Calculated properties

compound & space group & case & theory & result \\
\hline
HfZrO4 (hafnium zirconate) & P2_1/m & (010) face, 7.1 Å thick film & PW91 & ionization potential 5.86 eV \\
ScInSi2O7 & C2 & - & r2SCAN meta-GGA & unit-cell edge length a 6.592 Å; b 8.572 Å; c 4.698 Å \\